Calculated properties

compound & space group & case & functional & theoretical band gap E$_{g}$ [eV] & experiment \\
\hline
OsGa2 & Fddd & (001) surface, 6.5 Å film & DFT-PBEsol & 0.00 & - \\
Ga$_{2}$AlP$_{2}$Sb(010) & Cm & film 8.0 angstroms in thickness & N12-SX & 1.73 & - \\
Rb2AgCl7 & C2/m & - & r²SCAN+rVV10 & 0.77 & - \\
HfPd$_{2}$Cu & - & (100) surface slab, thickness ≈ 8 Å, indexed as {110} in the underlying tetragonal cell & DFT-HSE06 & 0.00 & - \\
Hf$_{2}$PdCu & P4/mmm & - & HISS & 0.00 & - \\
CaNi$_{3}$CuAg & Amm2 & - & DFT-PBEsol & 0.00 & - \\
Ca$_{2}$NiCu & R3m & - & DFT-HSE06 & 0.00 & - \\
Rb$_{2}$OsO$_{4}$(101) & I-42m & film 5.1 angstroms in thickness & DFT-r2SCAN & 1.68 & - \\
MnGe$_{2}$(100) & I4/mcm & film 11.7 angstroms in thickness & DFT-r2SCAN & 0.00 & - \\
TlNiO3 & Pnma & (100) surface, 10.6 Å film & DFT-r2SCAN & 0.00 & - \\
CaBi$_{2}$O$_{4}$ & C2/m & - & DFT-HSE06 & 2.80 & - \\
Sc$_{2}$NiAs & - & (010) surface slab, film thickness ~9 Å, plane indexed on the ordered lattice, Pt replacing the outermost Ni atoms & DFT-HSE06 & 0.00 & - \\
tantalum arsenide (TaAs) & P6$_{3}$/mmc & (10-10)-oriented surface, film 17.3 angstroms in thickness & HLE17 & 0.00 & - \\
PdIn$_{2}$(010) & Fddd & film 4.9 angstroms in thickness & DFT-HSE06 & 0.00 & - \\
SnHg$_{3}$Se$_{4}$(110) & Pmn2$_{1}$ & film 11.4 angstroms in thickness & DFT-PBEsol & 0.82 & - \\
Fe$_{3}$PtNi$_{2}$(100) & Pmma & film 5.5 angstroms in thickness & DFT-PBEsol & 0.00 & - \\
MnPtGe & P-6m2 & - & DFT-HSE06 & 0.00 & - \\
Zr$_{2}$ZnIn(110) & Pmmm & film 9.9 angstroms in thickness & WC & 0.00 & - \\
Ca$_{2}$CdBi$_{2}$(100) & Cmc2$_{1}$ & film 7.1 angstroms in thickness & DFT-HSE06 & 0.39 & - \\
NaAlSe$_{2}$ & I-42d & - & DFT-PBEsol & 2.53 & - \\
NaLiZnSe2 & C2/m & (010) surface, 8.1 Å film & DFT-HSE06 & 2.74 & - \\
In$_{4}$GaAlN$_{3}$As$_{3}$ & Cm & - & DFT-PBEsol & 0.00 & - \\
CeIrSb & Pnma & - & DFT-HSE06 & 0.00 & - \\
Mg2In7 & P-31m & (0001) surface, 14.6 Å film & DFT-r2SCAN & 0.00 & - \\
RuRh$_{4}$Pt$_{4}$ & I4/mmm & - & DFT-HSE06 & 0.00 & - \\
Au5Zn2Al2 & C2/m & (010) surface, 6.5 Å film & DFT-r2SCAN & 0.00 & - \\
ZrBrCl & P21/m & sheet, 1 layer & mBEEF & 0.67 & - \\
Ca$_{2}$MgRh$_{3}$(10-10) & P6$_{3}$/mmc & film 9.5 angstroms in thickness & BLYP & 0.00 & - \\
YHOS(010) & P2$_{1}$/m & film 3.9 angstroms in thickness & HISS & 4.67 & - \\
ordered Hf$_{0.8}$Zr$_{0.2}$Se$_{1.6}$Te$_{0.4}$ & Cm & - & HSE06+D3(BJ) & 0.36 & - \\
silver thioarsenate (Ag$_{3}$AsS$_{4}$) & Pmn2$_{1}$ & (100)-oriented surface, film 3.9 angstroms in thickness & DFT-PBEsol & 1.39 & - \\
Heusler HfPd$_{2}$Al(110) & - & film 9.0 angstroms in thickness & DFT-r2SCAN & 0.00 & bulk HfPd2Al (L2_1, Fm-3m): band gap = 0 eV (a metal, no gap) \\